Compound	Symmetry	Case	Theory	Remark	Result
elementary step C2H5* → CH3CH* + H* on the Si-terminated (210) surface of TiSi (cell with b < c < a)	-	-	rev-vdW-DF2	this method missed its lab check; the barrier may be too low, as DFT didn't follow the whole path	transition-state energy relative to the adsorbed reactant 0.65 eV
amorphous SiOCN with 11 at.% H (Si40O40N18C10H14 model)	-	one HCl molecule, at one cell's bottleneck, in a ring of 9 Si, 2 C, 4 N and 3 O atoms, centred 1.8 Å from the nearest atom of the undisturbed glass, closest contact H to H 1.91 Å	r2SCAN+rVV10	the glass is a bond-switching model; for the intact gas, which may also react with the glass	jump length across the barrier 4.5 angstrom; maximum net displacement of a glass atom in the jump over the barrier 1.6 angstrom; migration energy Em for that individual jump from its shallower side, computed with coarser settings 0.23 eV; Em of that single hop from its lower-energy site (coarser settings) 1.37 eV
amorphous Si3N4 with 4.3 NH2 and 4.3 NH per nm²	-	B atom (bonded to 3 F, and to N of the surface) of intact adsorbed BF3, coverage 0.86 per nm²	r2SCAN ΔSCF on r2SCAN+rVV10 geometries	not checked against measurements; one small patch, and a learned potential made the glass; the surface is metastable, as it has a lower form	B 1s XPS peak shift in binding energy, referenced to B with 3 bonded F neighbours in BF3 vapour -4.95 eV; initial-state contribution to the boron 1s chemical shift from boron with 3 bonded fluorine neighbours in BF3 vapour -2.49 eV; electronic relaxation part of the boron 1s XPS shift, referenced to B attached to 3 F in BF3 vapour -2.46 eV
otherwise H-saturated Si(001)(2×1)	-	reaction GeCl4(g) → GeCl3* + Cl* (dissociative adsorption; GeCl3 goes to the Si atom and Cl to the Ge atom) at neighbouring atoms of two dimers in one row (bare Si and bare Ge), 2.36 nm² slab cell	r2SCAN+rVV10	-	ZPE correction to the activation barrier, relative to the adsorbed state -0.01 eV; ΔZPE of the transition state relative to the separated reactants 0.00 eV; ZPE correction to the adsorption energy of the unreacted adsorbed state 0.01 eV; zero-point correction to ΔE_rxn, from the separated reactants to the product 0.03 eV
one Mn atom on suspended single-layer 1H-MoSe2 with one O substituting for Se on the upper side	-	-	rev-vdW-DF2 on r2SCAN+rVV10 geometries	the same calculation in r2SCAN+rVV10 missed its lab check	binding energy at the most stable site, relative to the free atom (positive = bound) 1.26 eV; penetration transition-state energy vs. free atom 0.27 eV; ΔE at the most stable site, relative to an adatom on the defect-free sheet -0.64 eV; energy of the penetration transition state referenced to the adatom on the pristine sheet 0.88 eV
Ti2Be17	R-3m	r2SCAN structure	HSE06 + Boltzmann transport with a constant mean free path	the same calculation in r2SCAN missed its lab check	weak-field ordinary Hall coefficient at 295 K with the magnetic field along the a axis 3.85 ×10⁻¹⁰ m³/C; ordinary weak-field Hall coefficient at 295 K with the field along the c axis (negative for electron-like carriers) 2.17 ×10⁻¹⁰ m³/C; orientationally averaged weak-field ordinary Hall coefficient at 295 K 3.29 ×10⁻¹⁰ m³/C
4H-SiC/SiO2 heterostructure formed on the polar faces (model no. 4)	-	regular C-C bond with added H (charge +1; 0.2 Å into the 4H-SiC from the interface at the Si face (0001) of 4H-SiC; nearest its centre are C at 1.1 Å, H at 1.4 Å and C at 1.5 Å) in a stack	PBEsol on HSE06 geometries	atoms' shifts narrowly missed their lab check; one small model of the interface; the passivant doesn't stay bonded at the defect	initial-state contribution to the defect-induced C 1s binding-energy shift of an atom 1.1 Å from the defect's center 0.63 eV; initial-state contribution to the defect-induced C 1s binding-energy shift of an atom 1.5 Å from the defect's center 0.51 eV; initial-state contribution to the defect-induced Si 2p binding-energy shift of an atom 1.9 Å from the defect's center 1.06 eV; initial-state contribution to the defect-induced O 1s binding-energy shift of an atom 2.1 Å from the defect's center 2.82 eV; initial-state contribution to the defect-induced Si 2p binding-energy shift of an atom 2.3 Å from the defect's center 0.48 eV; initial-state contribution to the defect-induced C 1s binding-energy shift of an atom 2.6 Å from the defect's center 0.40 eV
Ba-doped, O-deficient tetragonal ZrO2 (P42/nmc) with Ba on 6.25% of cation sites and compensating vacancies on 3.12% of O sites	-	polar-phase (001) in-plane lattice, ε∥ = -2%, this phase in its lowest-energy epitaxial orientation, single quasirandom Zr30Ba2O62 supercell	r²SCAN	the same calculation in r2SCAN+rVV10 missed its lab check; the tetragonal cell is distorted, and is tetragonal only on average	⟨ε^S⟩, static relative permittivity 36.3; out-of-plane static dielectric constant at fixed strain, with the fourfold axis along the film normal 25.9; smallest eigenvalue of the static εr tensor at zero strain change 25.9; intermediate principal clamped static permittivity ε^S 36.1; maximum principal static dielectric constant, strain-clamped 46.7
interstitial O in amorphous In-Ga-Zn oxide (In:Ga:Zn = 2:1:3)	-	at a site where it rests at charge 0 as a peroxide ion, with O bonded to In at 2.09 Å, In at 2.19 Å, and O bonded to In at 2.20 Å, Zn at 2.24 Å	r²SCAN	a learned potential made the glass; not checked against measurements, and a related check on crystals missed; the RPA puts such levels lower in energy; one site in one model	transition level ε(0/2−) measured down from the CBM 0.81 eV
Si	-	Va_Si–O_i complex, charge -1, spin 1/2, about C2v symmetry, nucleus: Si with 3 Si at 2.33 to 2.38 Å, with the most spin, mean of 2 alike	HSE06	the isotropic part lacks core polarization	isotropic ²⁹Si hyperfine parameter A_iso -403 MHz; anisotropic HF interaction constant b for ²⁹Si (defined by A∥ = a + 2b) -27.9 MHz
Ga1 Sb1	-	point defect As_i	DD-RSH-CAM	an unsure finite-size correction; a lower state may be missing; a charge may not be stable; this method missed its lab check on levels	emission linewidth at room temperature for electron capture by the 0 charge state 0.21 eV
amorphous Al2O3 with 7.2 OH per nm²	-	reaction OH* + benzotriazole → C6H4N3* + H2O, 1.11 nm² cell, gas at 10 Pa	transition-state theory on rev-vdW-DF2//r2SCAN+rVV10	not checked against measurements; one patch of a glass that a learned potential made; other bonds change too; the slab has a lower form	EA (Arrhenius) for volatile product desorption at 250 °C 0.71 eV; lg(k_des/s⁻¹) for gaseous product desorption, T = 250 °C 10.4
neutral Ar atom interacting with a neutral Zn atom in vacuum	-	zero of energy at infinitely separated atoms, lowest electronic state obtained	scalar-relativistic MP2	not checked against measurements	interaction energy at a separation of 3 Å 0.113 eV; interaction energy at a separation of 3.25 Å 0.034 eV; interaction energy at a separation of 3.5 Å -0.001 eV
Si2 Ti1	Fddd, No. 70	suspended (001)-oriented film, 1.49 nm in thickness,, slab of 7 atomic planes, indexed with a shortest and c longest	PBEsol on rescaled r2SCAN geometries	-	N(EF) 0.409 states/(eV atom)
neutral Ti atom interacting with a neutral Cd atom in vacuum	-	zero of energy at infinitely separated atoms, lowest electronic state obtained	scalar-relativistic PBE0	not checked against measurements	interaction energy at a separation of 0.7 Å 572.8 eV; interaction energy at a separation of 0.8 Å 340.9 eV; interaction energy at a separation of 0.9 Å 213.1 eV; interaction energy at a separation of 1 Å 138.1 eV; interaction energy at a separation of 1.1 Å 91.45 eV; interaction energy at a separation of 1.2 Å 61.40 eV
hydroxylated anatase TiO2(001) with 4.7 μ1-OH per nm²	-	etch step HBr(g) → Br (on 1 Ti) + H (on 1 O) (HBr splitting its H-Br bond, starting over Ti and O), lateral cell area of 1.28 nm²	transition-state theory on RPBE//r2SCAN+rVV10	not checked against measurements	log10 of the reaction rate per free site (s⁻¹) from the gas at 1 Torr and 25 °C -3.6; log10 of the reaction rate per free site (s⁻¹) from the gas at 1 Torr and 250 °C -0.9; log10 of the reaction rate per free site (s⁻¹) from the gas at 1 Torr and 600 °C 0.7